InPd3 in Pm-3m, Sn substituting for In, site fraction 1/8 | HSE06 | electronic density of states near the Fermi level (within about 0.4 eV): 0.511 states/eV per atom